We ran r2SCAN on B diffusion along the Σ3 (110) twist grain boundary in bcc Mo (remark: this method missed its lab check) and found that its segregation energy from its most stable site in bulk Mo (negative if bound) is -1.27 eV.
We ran PBEsol on O diffusion along the coincidence-site-lattice interface between Mo(110) and Ru(0001) (matched at 15:16 surface cells, rotated by 24.7°, Ru strained by 3% and 0.9%) (remark: the same calculation in r2SCAN missed its lab check; an idealized interface) and found that its segregation energy from its most stable site in bulk Mo (negative if bound) is -1.03 eV.
We ran r2SCAN on C diffusion along the coincidence interface of Mo(110) with Ta-terminated WC-type TaN(0001) (matched at 15:14 surface cells, rotated by 0.4°, TaN strained by 1.4% and -0.7%) (remark: this method missed its lab check; an idealized interface) and found that its segregation energy from its most stable site in bulk Mo (negative if bound) is -2.22 eV.